Q: What does HSE06 give for Ag1 Au1 Br6 Cs8 in Immm, No. 71?
A: The excess enthalpy over a mechanical mixture of Cmmm Cs4AuBr3 and Cmmm Cs4AgBr3 is 0.346 meV/atom.